Crystal & Case & Method & d(Hf–O_ligand) [Å] & Bond length from Hf to the ligand's OH [Å] & r(Hf-OH) [Å] & Distance from Hf to the nearest coordinated water oxygen [Å] & Greatest hafnium–oxygen bond length to an aqua ligand [Å] \\
\hline
[Hf(HO$_{2}$)(OH)(H$_{2}$O)$_{5}$]²⁺(aq) & distorted dodecahedral, singlet, ligand bound by 1 O and 1 OH, protonated at coordinated O; ligand, in any protonation state: peroxide & B3LYP-D4/C-PCM with no outer waters & 2.087 & 2.320 & 1.983 & 2.248 & 2.293 \\